First-principles data

r2SCAN run on crystalline germanium (Fd-3m) doped to 1.4×10²¹ cm⁻³ with substitutional antimony (3.12 atomic percent), neutral dopants arranged periodically, fixed undoped r2SCAN cell, without spin-orbit interaction, Ec evaluated at L (remark: the same calculation in HSE06 missed its lab check; the band edge that is followed isn't the host's outermost in this method) finished: theoretical host band gap change from the same number of free electrons alone (jellium countercharge, no dopant atoms) = -0.012 eV
HSE06 on r²SCAN geometries run on R3m InGaZnO₄ with 11.1% of the In atoms replaced by Nb (1.4×10²¹ cm⁻³), crystal with separate Ga and Zn layers, neutral dopants in a periodic supercell, undoped r2SCAN lattice parameters, Cs site symmetry, without SOC (remark: this method missed its lab check; another form is close in energy, and other methods may prefer it) finished: theoretical host band gap change from the same number of free electrons alone (jellium countercharge, no dopant atoms) = -0.130 eV, optical band gap widening (undoped host, same electron concentration, jellium background) = 1.257 eV, optical effective mass m*_opt of the dopant-free host with as many extra electrons and a uniform neutralizing background = 0.443 mₑ, unscreened ħω_p (undoped host, same electron count, jellium background) = 2.06 eV